Simulation summary

formula & symmetry & system & functional & remark & electron effective mass [mₑ] \\
\hline
gallium tantalate & #1 & - & GGA-PBEsol & - & 1.42 \\
Hg$_{3}$GeO$_{4}$ & #1 & - & TASK & - & 0.62 \\
Cs2SrZn2S4 & C2/m & - & MVS & - & 0.49 \\
C10H8BrN3O2 & P21/m & -2% biaxial strain in the (001) plane & r2SCAN+D3(BJ) & doubtful & 7.84 \\
ZrAu$_{3}$NaTe$_{4}$ & #111 & (100) in-plane biaxial strain of -2.4% & mTASK & doubtful & 1.09 \\
C$_{18}$H$_{10}$Cl$_{2}$ & #2 & at 1 GPa & HISS & doubtful & 3.66 \\
CClN & #59 & at 3 GPa & r2SCAN+D3(BJ) & - & 0.77 \\
CaSiSeO$_{6}$ & #149 & - & r²SCAN & - & 0.67 \\